Simulation summary

Formula & Symmetry & System & Method & Remark & Result \\
\hline
ordered Mg$_{0.5}$Hg$_{0.5}$Se & Pmn2$_1$ & - & r²SCAN+rVV10 & - & rms displacement at 298 K (Mg, a) 0.133 Å; rms displacement at 298 K (Mg, b) 0.139 Å; rms displacement at 298 K (Mg, c) 0.137 Å; rms displacement at 298 K (Hg, a) 0.202 Å; rms displacement at 298 K (Hg, b) 0.192 Å; rms displacement at 298 K (Hg, c) 0.202 Å \\
BaAg$_2$SnSe$_4$ & I222 & - & r²SCAN+rVV10 & - & rms displacement at 298 K (Sn, a) 0.105 Å; rms displacement at 298 K (Sn, b) 0.115 Å; rms displacement at 298 K (Sn, c) 0.114 Å; rms displacement at 298 K (Se, a) 0.118 Å; rms displacement at 298 K (Se, b) 0.121 Å; rms displacement at 298 K (Se, c) 0.131 Å \\
KAuTe & P6$_3$/mmc & Au-197 Mossbauer data & r²SCAN+rVV10 & - & quadrupole splitting (Au) 4.09 mm/s; field gradient Vzz (Au) 38.6 ×10²¹ V/m²; field gradient's asymmetry (Au) 0.00 \\
PbZr$_3$O$_4$F$_6$ & Fm-3m & - & r²SCAN & - & electron polaron mass 5.0 m_e \\
Ca$_2$YNbO$_6$ & P2$_1$/c & - & r²SCAN & - & electron polaron mass 2.5 m_e \\
ScNiRu$_2$C & P4/mmm & - & r²SCAN with spin–orbit coupling & - & magnetic anisotropy constant 0.0057 MJ/m³; magnetic anisotropy energy 0.0008 meV per magnetic atom \\
Ca$_3$Mn$_2$O$_6$ & I4/mmm & - & r²SCAN with spin–orbit coupling & - & orbital moments (spins along [1 −1 0], Mn) -0.002 μB \\
CrRhAl5 & P4/mmm & - & r²SCAN with spin–orbit coupling & - & orbital moments (spins along c, Cr) -0.003 μB; orbital moments (spins along a, Cr) -0.009 μB \\
Al$_{0.933}$Co$_{0.067}$P & F-43m & chemically disordered alloy & r²SCAN & - & mean sizes of spin moments in atomic spheres (Co) 1.71 μB \\
Y$_3$CuSiS$_7$ & P6$_3$ & - & GW (G0W0@r²SCAN) & - & computed band gap 3.05 eV \\
Mg4AuSn3 & P4/mmm & - & r²SCAN & - & field gradient Vzz (Au) 7.67 ×10²¹ V/m²; field gradient's asymmetry (Au) 0.00; quadrupole coupling size (Au) 101 MHz; highest NQR line (Au) 50.7 MHz \\
Ru$_5$ZnSi$_4$ & P4/mmm & - & r²SCAN & - & least unscreened plasma energy over polarisations 3.34 eV \\
Ba3Sn2O7 & I4/mmm & interstitial Sn, in the growth that favours it most & r²SCAN with HSE06 band edges & further charges may be stable & formation energy with Fermi level at valence band top (charge +4) -4.37 eV; formation energy with Fermi level at valence band top (charge +3) -1.86 eV; formation energy with Fermi level at valence band top (charge +2) 0.07 eV \\
CaIrZn$_3$ & Cmcm & Ir-193 Mossbauer data & r²SCAN & - & quadrupole splitting (Ir) -5.88 mm/s; field gradient Vzz (Ir) -37.0 ×10²¹ V/m²; field gradient's asymmetry (Ir) 0.43 \\
Ag$_4$CdGe$_2$S$_7$ & Cc & - & HSE06 with spin–orbit coupling & - & undoped Seebeck coefficient (best conducting, 900 K) -962 μV/K; undoped Seebeck coefficient (second, 900 K) -915 μV/K; undoped Seebeck coefficient (third, 900 K) -888 μV/K \\
BaCuAs & P6$_3$/mmc & free carriers (electrons) & r²SCAN with spin–orbit coupling & The undoped crystal's own electrons and holes change the coefficient by 10 μV/K or more up to 10²⁰ per cm³ at 300 K, up to 10²⁰ at 600 K and up to 10²¹ at 900 K, and the second set's often at heavier doping and lower temperature too. Those values, of which some even have their sign reversed, hang on the overlap, and on giving electrons and holes the same relaxation time. r2SCAN can close a real gap. HSE06 gives these bands a gap of 0.10 eV & Seebeck coefficient at 600 K (doping 1e+18 per cm³) 4 μV/K \\
BiCoIrO$_6$ & P4$_2$nm & Ir-193 Mossbauer data & r²SCAN & - & quadrupole splitting (Ir) -2.76 mm/s; field gradient Vzz (Ir) -16.6 ×10²¹ V/m²; field gradient's asymmetry (Ir) 0.70 \\
KNbS$_2$ & P6$_3$/mmc & - & r²SCAN with spin–orbit coupling & The undoped crystal's own electrons and holes change the coefficient by 10 μV/K or more up to 10¹⁸ per cm³ at 900 K, and the second set's often at heavier doping and lower temperature too. Those values hang on the gap, and on giving electrons and holes the same relaxation time. r2SCAN usually makes a gap too narrow. HSE06 gives these bands a gap of 1.29 eV & undoped Seebeck coefficient (c, 600 K) 159 μV/K \\
C$_{10}$H$_8$N$_4$O$_2$ & P-1 & - & r²SCAN+rVV10 shifted to the HSE06 gap & - & Abbe number 5.9 \\
BaAu$_2$O$_4$ & I4$_1$/a & Ba antisite on the Au site, in equilibrium with the phases into which the crystal would decompose & r²SCAN with HSE06 band edges & - & formation energy with Fermi level in mid gap 2.21 eV \\
Ca$_2$ZnN$_2$ & I4/mmm & N antisite on the Zn site & r²SCAN with HSE06 band edges & further charges may be stable & transition level above valence band (+3/+1) 0.42 eV \\
Mg$_2$IrPd & P4/mmm & - & r²SCAN & - & field gradient Vzz (Ir) 6.89 ×10²¹ V/m²; field gradient's asymmetry (Ir) 0.00 \\
ordered Mg$_{0.5}$Cd$_{0.5}$O & R3m & Pm on the Cd site, in the growth that favours it most & r²SCAN with HSE06 band edges & further charges may be stable & formation energy with Fermi level at valence band top (charge 0) 0.77 eV \\
Ca$_2$LaMg$_2$In$_2$ & R-3m & - & r²SCAN & - & quadrupole coupling size (La) 3.67 MHz; highest NQR line (La) 0.787 MHz; field gradient Vzz (Mg) 2.43 ×10²¹ V/m²; field gradient's asymmetry (Mg) 0.00; quadrupole coupling size (Mg) 11.7 MHz; highest NQR line (Mg) 3.51 MHz \\